{"formula": "BaF₂ (111) on WO₃ (001)", "xc": "r²SCAN+rVV10 with HSE06 band edges", "VBM of the film relative to the substrate [eV]": -0.287, "CBM of the film relative to the substrate [eV]": 6.88}
{"formula": "hexagonal MoTe₂ (0001) on cubic HfO₂ (111)", "xc": "r²SCAN+rVV10 with HSE06 band edges", "VBM of the film relative to the substrate [eV]": 2.21, "CBM of the film relative to the substrate [eV]": -2.01}
{"formula": "Ar (111) on hexagonal BN (0001)", "xc": "r²SCAN+rVV10 with HSE06 band edges", "VBM of the film relative to the substrate [eV]": -4.34, "CBM of the film relative to the substrate [eV]": 0.557}
{"formula": "hexagonal MoS₂ (0001) on InGaO₃ (0001)", "xc": "r²SCAN+rVV10 with HSE06 band edges", "VBM of the film relative to the substrate [eV]": 1.81, "CBM of the film relative to the substrate [eV]": -0.0408}